Compound	Space group	System	Functional	Remark	Result
gaseous Ga2(C11H23NO3)2(Me)2 in the saturated vapor over solid Ga2(C11H23NO3)2(Me)2 (C11H23NO3 has SMILES COCCN(CC(C)(C)[O-])CC(C)(C)[O-])	-	molecular crystal (hypothetical), prototype: Al analogue, space group: P-1, f.u. per primitive cell: 1	r²SCAN+rVV10//rev-vdW-DF2	the same calculation in rev-vdW-DF2 missed its lab check on differences between like compounds; melting and decomposition are ignored	mole fraction (at the temperature where the vapor pressure is 1 Torr) 0.49
CH3CH(CH3)OH adsorbed on Ru(0001) precovered with 1.9 chd per nm²	-	1.59 nm² cell, chd: 1,3-cyclohexadiene	rev-vdW-DF2	-	shortest bond from adsorbate O to surface Ru 2.33 Å; longest C-C bond length within the adsorbate 1.52 Å; C-O bond length within the adsorbate 1.46 Å
amorphous In-Ga-Zn oxide (In:Ga:Zn = 2:1:2)	-	O atom (bonded to 1 In, 1 Ga and 2 Zn; 2.95 Å from the defect) at an O vacancy holding one H (charge -1; as H on metal; the missing O was bonded to 2 In and 1 Ga; nearest metals Ga at 1.6 Å, In at 1.6 Å, In at 2.8 Å, Ga at 3.2 Å and Zn at 3.5 Å)	r²SCAN	not checked against measurements; a learned potential made the glass; it may ionize in a larger cell; metals trap two of the electrons, and in HSE06 such forms are almost never as stable as charge +1; without the cell's charged background, about 0.2 eV higher per unit of positive charge; with the core hole its sign may differ	initial-state O 1s binding-energy shift (relative to its element's mean in the defect-free film) -0.02 eV; initial-state O 1s binding-energy shift (relative to the same atom without the defect) 0.01 eV
cubic Y2O3	Ia-3, no. 206	complex formed by Al incorporated on the Y sublattice and Al incorporated on the Y sublattice, charge -1, spin 1/2, on the Y site with 6 O at a mean 2.28 Å and the Y site with 6 O at a mean 2.28 Å, about C1 symmetry, nucleus: O with 4 Y at 2.23 to 2.35 Å, 4.47 Å from the atom with the most spin	HSE	-	net p spin on the atom (in its PAW sphere) 0.014 electrons
interstitial Ni in amorphous Ta2O5	-	defect charge 0, energetically preferred site of each cell, arithmetic mean over cells	PBEsol on r²SCAN geometries	not checked against measurements; a learned potential made the glass	solution energy (against bulk Ni) 1.46 eV; solution energy (against a free Ni atom) -4.00 eV
monoclinic As2Se3	P21/c	Ca on As's site, on the 4e site with 3 Se neighbours at a mean 2.42 Å, with the pure elements as reservoirs	HSE	not checked against measurements	formation energy with Fermi level in mid gap -2.74 eV; most stable charge with Fermi level in mid gap -1 e; formation energy with Fermi level at valence band top (charge +3) -3.75 eV; formation energy with Fermi level at valence band top (charge +1) -3.53 eV; formation energy with Fermi level at valence band top (charge -1) -1.72 eV
solid Pd(C12H28NP2Te2)2 (C12H28NP2Te2 has SMILES CC(C)P(=[Te])(N=P([Te-])(C(C)C)C(C)C)C(C)C)	-	P-1 molecular crystal with 1 formula unit in the primitive unit cell	rev-vdW-DF2	this method missed its lab check on differences between like compounds; melting and decomposition are ignored; this method overstates metal-organics' vapor pressures, on average over tenfold; a very soft mode may overstate the entropy and pressure; this functional's sublimation energies depend on the pseudopotentials	log10 of the vapor pressure in Pa (25 °C) -19.4; log10 of the vapor pressure in Pa (350 °C) 1.1; log10 of the vapor pressure in Pa (400 °C) 2.4; log10 of the vapor pressure in Pa (450 °C) 3.6; sublimation temperature at a vapor pressure of 1 Torr 662 K
In-Ga-Zn oxide (amorphous, 3:1:2 metal atomic ratio)	-	O atom (neighbours Ga at 1.88 Å (which has 5 O), Zn at 2.07 Å (5 O), In at 2.08 Å (5 O), Zn at 2.27 Å (5 O); 3.16 Å from the defect) at an O vacancy (charge +2; the missing O was bonded to 3 In; nearest metals In at 2.5 Å, In at 2.6 Å, In at 3.0 Å, Zn at 3.2 Å and Zn at 3.4 Å)	HSE06 ΔSCF on r²SCAN geometries	not checked against measurements; a learned potential made the glass; without the cell's charged background, about 0.2 eV higher per unit of positive charge	core-level O 1s binding-energy shift (relative to its element's mean in the defect-free film) 0.09 eV
gaseous TiI3	-	name: titanium triiodide	binary-encounter-Bethe (BEB) theory on G0W0 levels//ωB97X-D3(BJ)	not checked against measurements	electron-impact ionization rate coefficient (Maxwellian electrons, kT = 2 eV) 1e-15 m³/s; electron-impact ionization rate coefficient (Maxwellian electrons, kT = 3 eV) 7.6e-15 m³/s; electron-impact ionization rate coefficient (Maxwellian electrons, kT = 5 eV) 4.2e-14 m³/s; electron-impact ionization rate coefficient (Maxwellian electrons, kT = 10 eV) 1.8e-13 m³/s
alpha-Al2O3	-	complex formed by Hf incorporated on the Al sublattice and N incorporated on the O sublattice, charge -1, spin 1/2, about C1 symmetry, nucleus: O with 3 Al at 1.81 to 1.94 Å and 1 Hf at 2.07 Å, 2.07 Å from the atom with the most spin	r²SCAN on HSE06 geometries	-	quadrupole coupling eQVzz/h of ¹⁷O 2.14 MHz; net spin on the atom (in its Voronoi cell) 0.077 electrons
Al2Sc	Fd-3m, no. 227	free-standing (111) slab, 1.53 nm thick,, 13-atomic-layer slab, Al-terminated on both sides, unrelaxed spacing of 1.64 Å to the subsurface Sc layer	r²SCAN	-	density of states at the Fermi level 0.440 states/(eV atom)
reaction Ni(iPr-amd)2* → Ni(iPr-amd)* + iPr-amd* on Ni/Si-terminated NiSi(111) precovered with 1.3 N(CH3)2 per nm²	-	1.54 nm² cell, iPr-amd: N,N'-diisopropylacetamidinate	rev-vdW-DF2	this method missed its lab check on clean surfaces' barriers; the layer rearranges into a higher form than its reference, and a lower one may exist; the surface itself rearranges; DFT didn't follow the whole path	activation barrier from the adsorbed reactant 0.57 eV
single adsorbed tantalum atom on (110)-oriented copper strained 3% in biaxial tension	-	-	GGA-PBEsol	not checked against measurements; the adatom is metastable, as it's lower once it enters or rearranges the surface	hopping diffusion barrier in the second easiest direction 1.958 eV; barrier for exchange with a surface atom 0.074 eV
In-Ga-Zn oxide (amorphous, 1:3:6 metal atomic ratio)	-	H atom (neighbours Zn at 1.69 Å (which has 4 O), Zn at 1.91 Å (4 O), Zn at 2.00 Å (4 O); nearest O at 2.58 and 2.59 Å) at interstitial H (charge -1; as H on metal; nearest metals Zn at 1.7 Å, Zn at 1.9 Å, Zn at 2.0 Å, Zn at 3.1 Å and Zn at 3.4 Å)	r²SCAN	such values missed their lab check, which had only other elements; a learned potential made the glass; usually not the lowest form at this charge; includes a lasting rearrangement of the glass	quadrupole coupling C_Q of ²H -0.038 MHz; field-gradient asymmetry η 0.86
amorphous indium-zinc oxide (2:1 In:Zn)	-	In atom (with a share of the trapped electrons; neighbours O at 2.09, 2.20, 2.20 and 2.46 Å; nearest metal In at 3.13 Å; 1.71 Å from the defect) at an O vacancy (charge 0; the missing O was bonded to 3 In and 1 Zn; nearest metals In at 1.7 Å, In at 2.2 Å, Zn at 2.3 Å, In at 2.7 Å and Zn at 3.4 Å)	r²SCAN	such values missed their lab check, which had only other elements; a learned potential made the glass; it may ionize in a larger cell	quadrupole coupling C_Q of ¹¹⁵In -238 MHz; field-gradient asymmetry η 0.35
paratellurite (TeO2)	-	Ar interstitial	HSE	the guest may have taken a host atom's site; this charge state isn't settled	distance from the Ar atom to its nearest neighbour, O (charge +2) 2.63 Å
aqueous conversion of [NbO(H3SiO4)2(OH)(H2O)2] (distorted octahedral, singlet, ligand bound by 2 O, protonated at O ×6) to [NbO(H3SiO4)2(OH)(H2O)] (octahedral, singlet, ligand bound by 2 O and 1 OH, protonated at O ×5 and coordinated O)	-	balanced by liquid water; ligand, in any protonation state: silicate	ωB97M-V/SMD//B3LYP-D4 with no outer waters	not checked against measurements	standard Gibbs energy change at 25 °C 17.5 kJ/mol
AlN	-	complex formed by S incorporated on the N sublattice and Zr incorporated on the Al sublattice, charge -1, spin 1/2, about C1 symmetry, nucleus: Zr with 4 N at 2.13 to 2.50 Å and 1 S at 2.42 Å, part of the defect and with the most spin	DD-PBE0 on HSE06 geometries	hardly checked against measurements for such a metal; the ground state is unsure; the orbital term is left out, and may be large; the isotropic part lacks core polarization	axial ⁹¹Zr hyperfine coupling b (A∥ = a + 2b) 11.5 MHz
solid Cr(C16H22Si2) (C16H22Si2 has SMILES C[Si](C)(c1ccccc1)[Si](C)(C)c1ccccc1)	-	molecular solid crystallizing in Pnma with 4 formula units in the primitive cell	r²SCAN-D4//rev-vdW-DF2	the same calculation in rev-vdW-DF2 missed its lab check on differences between like compounds	static sublimation energy (no vibrations) 112.0 kJ/mol; sublimation enthalpy at 298 K 107.1 kJ/mol; D4 dispersion part of the static sublimation energy 75.5 kJ/mol
interstitial O defect in the near-interface region of a SiO2/4H-SiC(11-20) stack	-	1.7 Å into the 4H-SiC from interface 2, bonded to 3 Si at charge +2, bonded to 1 C + 1 Si at charge -2	HSE	one site in one model; the defect moves or rebonds away from this site	net spin moment (charge state +2) 0.00 μB; length of the O atom's shortest bond, to Si (charge state +2) 1.832 Å; intrinsic atomic orbital (IAO) charge of the O atom (charge state +2) -0.78 e
ZrSiO4	I41/amd	N on O's site, charge +2, spin 1/2, about C1 symmetry, nucleus: O with 1 Si at 1.60 Å and 2 Zr at 2.15 to 2.35 Å, 2.5 Å from the atom with the most spin	HSE	a lower, rearranged state exists	principal ¹⁷O hyperfine value (smallest in size) 2.23 MHz; principal ¹⁷O hyperfine value (middle in size) 2.57 MHz; principal ¹⁷O hyperfine value (largest in size) -22.4 MHz; core-polarization part of the isotropic ¹⁷O hyperfine coupling 6.75 MHz
clean monoclinic ZrO2(001) slab	-	C atom (in CH3O; bonded to 3 H and O) of reacted MeOH (split into CH3O (on Zr) and H (on O)), adsorbed at a surface density of 0.93 × 10¹⁴ per cm²	r²SCAN+rVV10	the surface is metastable, as it has a lower form; other products may be lower	bond length C-H 1.09 Å; bond length C-O 1.42 Å; height above the adsorbate-free surface's top heavy atom 1.7 Å
scandium- and phosphorus-codoped HfO2, space group Pbcn (No. 60), cation-site fractions 3.12% Sc and 3.12% P	-	fully relaxed, single Hf30ScPO64 SQS	r²SCAN+rVV10	-	effective coordination number of Sc 5.9; mean bond length of Sc 2.100 Å; effective coordination number of Hf 5.7; mean bond length of Hf 2.076 Å; effective coordination number of P 4.0; mean bond length of P 1.582 Å
dissociation of adsorbed HCOOH into adsorbed COOH and H on CH2CHCH2-precovered Rh(111) (3.0 CH2CHCH2 per nm²)	-	cell cross-section 1.01 nm^2	rev-vdW-DF2	not checked against measurements	reaction energy (each species adsorbed separately) -0.71 eV